Simulation summary

MoCrPt₁₄ [P4/mmm], Cr_{Pt}⁰ (site 1 of 5), 32-atom supercell, elemental reference states; r²SCAN; defect formation energy -1.30 eV